At the r²SCAN level, Ni2PtAl (space group I-4m2) shows a field gradient Vzz (Al) of -0.50 ×10²¹ V/m², a field gradient's asymmetry (Al) of 0.00, a quadrupole coupling size (Al) of 1.77 MHz and a highest NQR line (Al) of 0.532 MHz.